First-principles data

Crystal	System	Functional	Remark	Result
CoCl₂ (101̄4)	reaction Co* + 2 Cl* + 2 C2H6(g) → Co vacancy + Co(C2H5)2(g) + 2 HCl(g) at a top Co atom (originally bonded to 5 Cl), 1.49 nm² slab cell	rev-vdW-DF2//r2SCAN+rVV10	r2SCAN+rVV10 missed its lab check on which materials etch; another spin state is close in energy	overall reaction energy per removed atom 5.34 eV
CH₂C(CH)O* → CH₂C(C)O* + H* on Pt(111)	-	harmonic transition-state theory on optB88-vdW//rev-vdW-DF2	the same calculation in rev-vdW-DF2 missed its lab check on barriers	200 °C forward rate constant, log10(k/s⁻¹) 8.1; 300 °C forward rate constant, log10(k/s⁻¹) 9.0; 400 °C forward rate constant, log10(k/s⁻¹) 9.6; 300 °C reverse rate constant per site at unit coverages, log10(k/s⁻¹) 8.1
monoclinic gallium sesquioxide	Li replacing Ga, Ga site, CN = 4 (O), d_avg = 1.84 Å, M = 1 μB (q = -1), 0 μB (q = -2), metastable at q = -2	HISS	the host also self-traps holes; such values missed their lab check	classical (Franck-Condon) emission energy for radiative hole capture at charge -2 0.98 eV; vertical photoionization energy for hole emission from charge state -1 3.99 eV
Si₃H₈ on the Si-terminated (111) surface of C54-phase TiSi₂	-	optB88-vdW//rev-vdW-DF2	the same calculation in rev-vdW-DF2 missed its lab check on binding energies; some starts fell apart, so it may be short-lived	adsorption free energy in the harmonic approximation at 200 °C and 10 Pa 0.64 eV; adsorption free energy in the harmonic approximation at 300 °C and 10 Pa 0.92 eV; adsorption free energy in the harmonic approximation at 400 °C and 10 Pa 1.20 eV
bare W(110) surface	(cyclopentadienyl)trimethoxohafnium adsorbed on a full inhibitor layer of aniline (bound by aniline → C6H6N* + ½ H2; 2.0 per nm²), in-plane cell area 1.48 nm²	transition-state theory on rev-vdW-DF2//r2SCAN+rVV10	not checked against measurements; with estimated vibrations	activation energy for molecular desorption from the Arrhenius equation at 250 °C 0.80 eV; log10(k_des/s⁻¹) for molecular desorption at 150 °C 8.7; log10(k_des/s⁻¹) for molecular desorption at 250 °C 10.6; log10(k_des/s⁻¹) for molecular desorption at 350 °C 11.8
bare (101)-oriented anatase TiO₂ substrate	ordered monolayer of the alcohol C18H38O (R-OH → RO* + H*, R = octadecyl, H* on a surface anion), 2.58 × 10¹⁴ molecules/cm², 1 per cell	rev-vdW-DF2	this kind of calculation missed its lab check; protons moved, so the layer isn't quite the equation's product	film thickness from the topmost atom of the uncoated substrate to the topmost atom of the monolayer, ignoring hydrogen 11.4 Å
an adlayer of atomic Cl on Ni/Si-terminated NiSi(010) (axes b < a < c)	1.16 nm² cell	optB88-vdW//rev-vdW-DF2	not checked against measurements; the surface itself rearranges; at best metastable in rev-vdW-DF2	average formation energy per adsorbate at a coverage of 12.1 nm⁻², relative to gas-phase Cl₂ -1.39 eV
chd adsorbed on Si-terminated Mo5Si3(110)	chd: 1,3-cyclohexadiene	RPBE//rev-vdW-DF2	the same calculation in rev-vdW-DF2 missed its lab check	Ead (negative = bound) -0.49 eV; ΔE_form (ref. CH₄(g) and H₂(g)) 6.78 eV